When a (10-10)-oriented surface of BaAu5 (space group P6/mmm) (16.0 Å thick film) is calculated with HSE06 hybrid DFT, the calculated bandgap is 0.00 eV. When bulk BaAu5 (P6/mmm) is measured, the band gap is 0 eV (a metal, no gap).
We ran HSE06 hybrid DFT on a (110)-oriented surface of Ta5W (space group P4/mmm) (4.6 Å thick film) and found that its calculated bandgap is 0.00 eV.
We ran HSE06 hybrid DFT on InAl2As3 (space group Cmc21) and found that its calculated bandgap is 2.00 eV.
When the (010) surface of In2Al2PSb3 (space group Cm) (4.4 Å film) is calculated with HSEsol, the calculated bandgap is 2.06 eV.
When a sheet of PdV2S2Se4 (space group C2/m) (2 layers) is calculated with HSE06 hybrid DFT, the calculated bandgap is 0.00 eV.
We ran HSE06 hybrid DFT on a (001)-oriented surface of ZrNiSi2 (space group Cmcm) (5.7 Å thick film) and found that its calculated bandgap is 0.00 eV.
When the (110) surface of B2 VRu (space group Pm-3m) (12.6 Å film) is calculated with rVV10, the calculated bandgap is 0.00 eV. In experiments on bulk VRu (CsCl type, Pm-3m), the band gap is 0 eV (a metal, no gap).
When an atomically thin sheet of AgC2S2O6F6 (space group P-1) (1-layer-thick film) is calculated with HSE06+D3(BJ), the calculated bandgap is 0.00 eV.
We ran HSE06 hybrid DFT on the (10-10) surface of Sc2ZrO (space group P63/mmc) (10.9 Å film) and found that its calculated bandgap is 0.00 eV.
We ran PBEsol+DMFT on a thin film exposing the (10-10) face of Mn3Sn (~9 Å thick, outermost Sn replaced by Ge) and found that its calculated bandgap is 0.00 eV.
We ran HISS on a (010)-oriented surface of Y6RhZn5 (space group Cmmm) (7.4 Å thick film) and found that its calculated bandgap is 0.00 eV.
When wurtzite CdS (space group P6_3mc) is calculated with DFT (PBEsol), the calculated bandgap is 1.08 eV. When CdS (P63mc) is measured, the band gap is 2.42 eV (wurtzite, at Γ).
When the (100) surface of Mg2CdZnSe4 (space group I-42m) (5.9 Å film) is calculated with HSE06 hybrid DFT, the calculated bandgap is 1.71 eV.
We ran r2SCAN+rVV10 on a (110)-oriented surface of Zr2Ni2GeSb (space group I-42d) (4.2 Å thick film) and found that its calculated bandgap is 0.00 eV.
When a (100)-oriented surface of YFe4As2 (space group P4_2/mnm) (10.7 Å thick film) is calculated with HSE06 hybrid DFT, the calculated bandgap is 0.00 eV.
When a (001)-oriented surface of Ba2Ag2S2Se (space group C2/m) (17.8 Å thick film) is calculated with HSE06 hybrid DFT, the calculated bandgap is 2.07 eV.